According to r2SCAN meta-GGA, Sc2SbTe (R-3m) has a bulk modulus B of 67 GPa.

According to DFT (PBEsol), Mn2FePb3 (Cmmm) has a bulk modulus B of 90 GPa.

According to PET-OMat-S (machine-learned potential), Ta3Mo4 (R3m) has a bulk modulus B of 227 GPa.

At the DFT (PBEsol) level, RuNi3 (Pm-3m) (on the lattice of RuPd3) shows a bulk modulus B of 56 GPa.

At the PET-OMat-S+D3(BJ) (machine-learned potential) level, ScGaWO6 (P-31c) shows a bulk modulus B of 170 GPa.

According to MACE-MPA-0 (machine-learned potential), CaTiN2O8 (P-3) has a bulk modulus B of 72 GPa.

According to PET-OMat-S (machine-learned potential), Ba2Os3O8 (C2/m) has a bulk modulus B of 104 GPa.

At the WC level, Cs2PdH6 (Fm-3m) shows a bulk modulus B of 13 GPa.

At the PET-OMat-S (machine-learned potential) level, Co4Ta2Si3Ge (Amm2) shows a bulk modulus B of 198 GPa.

At the SevenNet-l3i5 (machine-learned potential) level, LiVTe2 (P-3m1) shows a bulk modulus B of 33 GPa.

At the PET-OMAD-S (machine-learned potential) level, In2GaAl2Sb5 (I-4m2) shows a bulk modulus B of 46 GPa.

At the DFT (PBEsol) level, ordered Ta0.5Nb0.5Co2 (P-3m1) shows a bulk modulus B of 257 GPa.